Simulation summary

Within r²SCAN, YbCdSn in P-62m, hexagonal is found to have a volume of 25.7 Å³/atom.
Within HSE, a (010) surface slab of CsRbTlBi (about 9 Å thick, orientation given in the ordered crystal's axes, with potassium in place of the outermost rubidium) is found to have a work function of 2.09 eV.
The neutral sulfur vacancy (V_S) (site 5 of 6) in ordered ZnS0.75Se0.25 in Cm, monoclinic (32-atom cell, chemical potentials of the pure elements) was studied in r2SCAN+D3(BJ)-ATM (remark: doubtful: it includes the strain energy of another functional's geometry), where its formation energy equals 4.41 eV.
the Ti3GaC (100) surface in P4/mbm, tetragonal (thickness t = 5.8 Å) was studied in r²SCAN, where its work function equals 2.59 eV.
Tin replacing bismuth (Sn_Bi) in a sheet of BiSb3S3Te3 (substitution level 1/4) was studied in r²SCAN (remark: doubtful: this method may have relaxed the cell to another structure than the given one), where its electron affinity equals 5.14 eV.
Within HSE, the (100) surface of Ag2Te2Se in C2/m (3.5 Å film) is found to have a calculated band gap of 0.00 eV.
Within HSE, neutral copper on the arsenic site (Cu_As) (next to 3 Ni) in Sr2NiCuAs2 in P-6m2, hexagonal (calculated in a cell of 24 atoms) (remark: doubtful) is found to have a density of states within about 0.4 eV of the Fermi level of 0.226 states/eV per atom.
Within DFT-LDA, the BaCuBiAs (100) surface in P4/nmm, tetragonal (thickness t = 8.7 Å) (remark: doubtful: it includes the strain energy of another functional's geometry) is found to have a surface energy of 0.60 J/m2.
Within HSE, Se substituting for S in Cu2ZnSiS2Te2 in C2 (1 in 8) is found to have a calculated widest gap near the Fermi level of 1.711 eV and a calculated gap between filled and empty levels of 1.711 eV.
A neutral Se vacancy (next to 3 Hg) in SnHgSe2 in R3m (28-atom cell) was studied in rev-vdW-DF2, where its calculated gap between filled and empty levels equals 0.162 eV.
Within MACE-MPA-0 (machine-learned potential), Co3Ag2Cu3 in P3m1, trigonal is found to have a formation energy of 0.20 eV/atom.
Within DFT-LDA, chromium replacing aluminum (Cr_Al) in pseudobrookite-type dialuminium titanium pentaoxide (dopant: Cr, 25%) is found to have a net spin moment of the cell of 3 μB and a largest spin moment on one atom of 2.872 μB.